crystal; system; method; remark; d_min(Mo–F) [Å]; d_max(Mo–F) [Å]; bond length between adsorbate Mo and surface Ta [Å]; vertical distance above the highest heavy atom of the adsorbate-free surface [Å]
bare θ-TaN(0001), ending in Ta; "Mo atom (in F4Mo; bonded to 4 F, and to Ta of the surface) of reacted MoF6 (split into F4Mo (on Ta) and 2 × F (on Ta)), coverage 1.12 per nm²"; r2SCAN+rVV10; "the surface is metastable, as it has a lower form; other products may be lower"; 1.85; 2.05; 2.63; 2.4